With DFT (PBE), we obtain for a (001) surface slab of Ge$_{2}$Si$_{4}$Ta$_{3}$ (~13 Å thick ({0001} of the parent hexagonal lattice), outermost Si replaced by Pt) a work function of 4.83 eV.
With hybrid DFT (HSE06), we obtain for a free-standing 2D crystal of SSe$_{3}$SnTi (remark: doubtful: this k-mesh is coarse for a metal) a work function of 5.92 eV.
With PBE+D3(BJ), we obtain for the (111) surface of Ag in Fm-3m (9.6 Å film) a work function of 4.46 eV. When it is measured, the work function is 4.48 eV ((111) face).
Calculations on the (111) surface of L12 Fe3Pt in Pm-3m (4.2 Å film) with PW91 yield a work function of 4.60 eV.
Calculations on a (010) surface slab of PtSi$_{2}$Ti (thickness ≈ 9 Å, indices referred to the ordered cell, Al substituted for the outermost Si) with DFT (r2SCAN) yield a work function of 4.61 eV.
With DFT (PBE), we obtain for the (010) orthorhombic NbS$_{4}$V surface in Cmmm (film 4.1 angstroms in thickness) a work function of 5.35 eV.
Calculations on the (010) monoclinic GeSiZr$_{2}$ surface in P2$_{1}$/m (film 5.8 angstroms in thickness) with PW91 yield a work function of 3.49 eV.
With DFT (PBEsol), we obtain for a (010) surface slab of GeNiPdSi (around 12 Å in thickness, indices relative to the ordered structure's axes) a work function of 4.81 eV.